{"compound": "Hf2PdP2", "space_group": "P63/mmc", "method": "GGA-PBEsol", "cell volume per atom [Å^3/atom]": 16.6}
{"compound": "Rb3K3Cd6As4P2", "space_group": "C2/m", "method": "PET-OMat-S (machine-learned potential)", "cell volume per atom [Å^3/atom]": 31.8}